Calculated properties

Crystal	Case	Functional	Remark	Total in-plane IR intensity per cell (both components added) [km/mol]
α-quartz SiO₂(0001) slab with geminal silanols at 9.7 per nm²	band of the bend of OH bonded to Si (mixed with the symmetric Si-O stretch of OH bonded to Si; the lower in wavenumber of 2 such; one mode per cell) at the reacting site after the step O-H* + HfCl4 → O-HfCl3* + HCl, supercell cross-section 1.4 nm²	PBEsol	not checked against measurements; the product may have lower forms; less sure, as it couples to atoms that were held; rough, from few k-points	210